Calculated properties

Formula & Symmetry & Theory & Field gradient Vzz (Cu) [×10²¹ V/m²] & Field gradient's asymmetry (Cu) & Quadrupole coupling size (Cu) [MHz] & Highest NQR line (Cu) [MHz] \\
\hline
C14H18CuMo4N10O13 & P-1 & r²SCAN+rVV10 & -13.3 & 0.06 & 70.5 & 35.3 \\